Calculated properties

Calculations on amorphous 2:2:1 indium-gallium-zinc oxide (quenched structure 3, no defects) with r2SCAN ΔSCF (remark: such values missed their lab check; a learned potential made the glass) yield an offset of the average oxygen 1s minus indium 3d binding-energy difference from the crystalline In$_{2}$O$_{3}$ value of 0.02 eV, a change in the average O 1s − Ga 2p binding energy difference relative to crystalline β-Ga$_{2}$O$_{3}$ of -0.42 eV and an offset of the average oxygen 1s minus zinc 2p binding-energy difference from the crystalline ZnO value of -0.43 eV.
Calculations on amorphous InGaZnO4 (cooled at 270 K/ps) (defect-free, quenched sample 5) with LAK ΔSCF on r2SCAN geometries (remark: such values missed their lab check; a learned potential made the glass) yield an offset of the average oxygen 1s minus indium 3d binding-energy difference from the crystalline In$_{2}$O$_{3}$ value of 0.06 eV, a change in the average O 1s − Ga 2p binding energy difference relative to crystalline β-Ga$_{2}$O$_{3}$ of -0.36 eV and an offset of the average oxygen 1s minus zinc 2p binding-energy difference from the crystalline ZnO value of -0.29 eV.
With r2SCAN ΔSCF, we obtain for amorphous 1:3:2 indium-gallium-zinc oxide (pristine) (remark: such values missed their lab check; a learned potential made the glass) a change in the mean binding-energy difference O 1s less In 3d (relative to crystalline In2O3, highest of 6 quenched samples) of 0.42 eV, a 1-standard-deviation spread of the change in the mean oxygen 1s minus indium 3d binding energy difference over 6 quenched samples of 0.12 eV, a change in the mean binding-energy difference O 1s less Zn 2p (relative to crystalline ZnO, mean over 6 quenched samples) of -0.24 eV, a change in the mean binding-energy difference O 1s less Zn 2p (relative to crystalline ZnO, lowest of 6 quenched samples) of -0.33 eV, a change in the mean binding-energy difference O 1s less Zn 2p (relative to crystalline ZnO, highest of 6 quenched samples) of -0.14 eV and a 1-standard-deviation spread of the change in the mean oxygen 1s minus zinc 2p binding energy difference over 6 quenched samples of 0.08 eV.
With LAK ΔSCF on r2SCAN geometries, we obtain for amorphous 5:1:6 indium-gallium-zinc oxide (quenched structure 3, no defects) (remark: such values missed their lab check; a learned potential made the glass) an offset of the average oxygen 1s minus indium 3d binding-energy difference from the crystalline In$_{2}$O$_{3}$ value of -0.05 eV, a change in the average O 1s − Ga 2p binding energy difference relative to crystalline β-Ga$_{2}$O$_{3}$ of -0.45 eV and an offset of the average oxygen 1s minus zinc 2p binding-energy difference from the crystalline ZnO value of -0.36 eV.
With HSE06 ΔSCF on r2SCAN geometries, we obtain for In$_{2}$O$_{3}$ in the amorphous state (quenched structure 1, no defects) (remark: such values missed their lab check; a learned potential made the glass) an offset of the average oxygen 1s minus indium 3d binding-energy difference from the crystalline In$_{2}$O$_{3}$ value of -0.13 eV.
With LAK ΔSCF on r2SCAN geometries, we obtain for amorphous 1:1:4 indium-gallium-zinc oxide (quenched structure 4, no defects) (remark: such values missed their lab check; a learned potential made the glass) an offset of the average oxygen 1s minus indium 3d binding-energy difference from the crystalline In$_{2}$O$_{3}$ value of 0.03 eV, a change in the average O 1s − Ga 2p binding energy difference relative to crystalline β-Ga$_{2}$O$_{3}$ of -0.29 eV and an offset of the average oxygen 1s minus zinc 2p binding-energy difference from the crystalline ZnO value of -0.37 eV.
With LAK ΔSCF on r2SCAN geometries, we obtain for amorphous indium-gallium oxide (1:1 In:Ga) (quenched structure 4, no defects) (remark: such values missed their lab check; a learned potential made the glass) an offset of the average oxygen 1s minus indium 3d binding-energy difference from the crystalline In$_{2}$O$_{3}$ value of 0.11 eV and a change in the average O 1s − Ga 2p binding energy difference relative to crystalline β-Ga$_{2}$O$_{3}$ of -0.25 eV.
Calculations on amorphous indium-zinc oxide (1:3 In:Zn) (quenched structure 4, no defects) with HSE06 ΔSCF on r2SCAN geometries (remark: such values missed their lab check; a learned potential made the glass) yield an offset of the average oxygen 1s minus indium 3d binding-energy difference from the crystalline In$_{2}$O$_{3}$ value of 0.01 eV and an offset of the average oxygen 1s minus zinc 2p binding-energy difference from the crystalline ZnO value of -0.49 eV.
With LAK ΔSCF on r2SCAN geometries, we obtain for amorphous 10:1:1 indium-gallium-zinc oxide (quenched structure 3, no defects) (remark: such values missed their lab check; a learned potential made the glass) an offset of the average oxygen 1s minus indium 3d binding-energy difference from the crystalline In$_{2}$O$_{3}$ value of -0.07 eV, a change in the average O 1s − Ga 2p binding energy difference relative to crystalline β-Ga$_{2}$O$_{3}$ of -0.33 eV and an offset of the average oxygen 1s minus zinc 2p binding-energy difference from the crystalline ZnO value of -0.31 eV.
With HSE06 ΔSCF on r2SCAN geometries, we obtain for amorphous 2:3:1 indium-gallium-zinc oxide (quenched structure 2, no defects) (remark: such values missed their lab check; a learned potential made the glass) an offset of the average oxygen 1s minus indium 3d binding-energy difference from the crystalline In$_{2}$O$_{3}$ value of 0.04 eV, a change in the average O 1s − Ga 2p binding energy difference relative to crystalline β-Ga$_{2}$O$_{3}$ of -0.20 eV and an offset of the average oxygen 1s minus zinc 2p binding-energy difference from the crystalline ZnO value of -0.44 eV.
Calculations on amorphous 2:1:2 indium-gallium-zinc oxide (quenched structure 2, no defects) with LAK ΔSCF on r2SCAN geometries (remark: such values missed their lab check; a learned potential made the glass) yield an offset of the average oxygen 1s minus indium 3d binding-energy difference from the crystalline In$_{2}$O$_{3}$ value of -0.01 eV, a change in the average O 1s − Ga 2p binding energy difference relative to crystalline β-Ga$_{2}$O$_{3}$ of -0.36 eV and an offset of the average oxygen 1s minus zinc 2p binding-energy difference from the crystalline ZnO value of -0.43 eV.
With HSE06 ΔSCF on r2SCAN geometries, we obtain for amorphous 4:1:1 indium-gallium-zinc oxide (quenched structure 2, no defects) (remark: such values missed their lab check; a learned potential made the glass) an offset of the average oxygen 1s minus indium 3d binding-energy difference from the crystalline In$_{2}$O$_{3}$ value of 0.12 eV, a change in the average O 1s − Ga 2p binding energy difference relative to crystalline β-Ga$_{2}$O$_{3}$ of -0.31 eV and an offset of the average oxygen 1s minus zinc 2p binding-energy difference from the crystalline ZnO value of -0.44 eV.